At the r2SCAN+rVV10 level, Ga2MnO4 (space group No. 227) shows a largest atomic moment of 3.97 μB, a magnetisation of 0.00 T and a lead of parallel spins over the best other order of -36 meV per magnetic atom. Experiment gives it an ordered moment of 3.6 μB (spinel, for Mn, Mn2+ on tetrahedral A sites, neutron diffraction).
At the DD-RSH-CAM level, Al2CS (space group No. 122) shows a calculated band gap of 2.90 eV.
At the r²SCAN level, interstitial Ni in HgZn2O3 (space group Fdd2) shows a volume that one added Ni atom takes up of 14.6 Å³ and a change of the cell's net moment with one Ni atom added of 1.74 μB.
At the r²SCAN level, the (210) HgPd surface (space group No. 198) shows a surface energy of 0.82 J/m².
According to r2SCAN+rVV10, TaTe3 (space group No. 63) has an energy of formation of -0.33 eV per atom.
According to scattering in proportion to the density of states in r2SCAN with spin-orbit coupling, SnIn4S8 (space group No. 160) (temperature: 300, doping: 20) has a Seebeck coefficient with 10²⁰ electrons per cm³ at 300 K, with scattering in proportion to the density of states of -7 μV/K and a Seebeck coefficient with 10²⁰ holes per cm³ at 300 K, with scattering in proportion to the density of states of 334 μV/K.
According to r²SCAN, the (100) MnO2 surface (space group No. 227) has a surface energy of 1.17 J/m².
At the HSE06 level, Ba4Lu6O13 (space group Iba2) shows a calculated band gap of 3.79 eV.
At the RPBE level, the (010) surface of NbPdB (space group Cmcm) shows an adsorption energy of H by RPBE of -0.26 eV, an adsorption energy of OH by RPBE of 0.16 eV and an adsorption energy of H less that of OH by RPBE of -0.41 eV.
According to r²SCAN, the (001) TaTi2Si2 surface (space group No. 127) (remark: on the Ti side of (001), with the saddle 0.91 eV below the gas) has a barrier to splitting gaseous H2O in r2SCAN of 0.00 eV.
According to r²SCAN, the (110) PrSi surface (space group No. 62) has a surface energy of 1.06 J/m².
At the r²SCAN level, IrLi3O4 (space group No. 65) shows a largest atomic moment of 0.76 μB, a magnetisation of 0.00 T and a lead of parallel spins over the best other order of -12 meV per magnetic atom.
At the r²SCAN level, V2PdO6 (space group No. 2) shows a calculated least direct gap of 0.98 eV.
At the r²SCAN level, the (0001) surface of Nd2Ru3Pd (space group R-3m) shows a surface energy of 1.41 J/m².
At the r2SCAN+U level, VNi24Sr23O72 (space group No. 1) (remark: the magnetic order is undecided) shows a largest atomic moment of 0.91 μB and a magnetisation of 0.02 T.
At the r2SCAN+rVV10 level, NiY5S4 (space group No. 12) shows a volume of 21.2 Å³ per atom.
At the r2SCAN+U (on a learned potential's structures, which DFT didn't relax again where its forces were small, with any size correction from that potential's own relaxations) level, inverse spinel Ga2CuO4 (space group No. 74) shows a migration barrier for O by vacancies along the easiest path of 0.94 eV.
At the DD-r2SCANH with spin-orbit coupling level, monoclinic LaPO4 shows an excess of the least direct gap over the band gap by DD-r2SCANH of 0.11 eV.
At the r²SCAN level, the (130) surface of CaRhO3 (space group Cmcm) (slab: large) shows an adsorption energy of H by r2SCAN of -1.53 eV, an adsorption energy of CH3 by r2SCAN of -0.19 eV and an adsorption energy of H less that of CH3 by r2SCAN of -1.35 eV.
At the r²SCAN level, Ba2W2N5 (space group C2/m) shows a density of 7.80 g/cm³, an energy above competing phases of -37 meV/atom, a cohesive energy of 5.80 eV/atom and a states at Fermi level of 0.12 per eV per atom.
According to PBEsol, the (110) GaCo5Sc2B2 surface (space group No. 127) (no spin) has a work function of 4.12 eV.
According to r²SCAN, Mo4Y4O11 (space group No. 55) has a density of 6.36 g/cm³, an energy above competing phases of -43 meV/atom and a cohesive energy of 6.65 eV/atom.
According to first-order quasi-harmonic phonons in HSE06 (with r2SCAN's k-mesh correction), YP5 (space group No. 11) has a volume at 300 K with vibrations by HSE06 of 20.37 Å³ per atom and a share of the positive part of the expansion at 300 K that modes with a negative Grüneisen parameter cancel, by HSE06 of 3 %.
According to r²SCAN, Ca5As3O12Cl (space group No. 173) has an energy of formation of -2.55 eV per atom.